Calculated properties

Task: estimate the G0W0@ωB97X-D3(BJ)//ωB97X-D3(BJ) result for gaseous Ni(OH)(Me-amd) (name: (N,N'-dimethylacetamidinato)(hydroxo)nickel) (remark: not checked against measurements).
Answer: binding energy of the occupied level numbered 37 from the HOMO, degenerate sets counted once 28.9 eV and binding energy of the occupied level numbered 38 from the HOMO, degenerate sets counted once 29.2 eV

Task: estimate the G0W0@ωB97X-D3(BJ)//ωB97X-D3(BJ) result for gaseous Mn(iPr-amd) (name: (N,N'-diisopropylacetamidinato)manganese) (remark: not checked against measurements).
Answer: binding energy of the occupied level numbered 37 from the HOMO, degenerate sets counted once 28.8 eV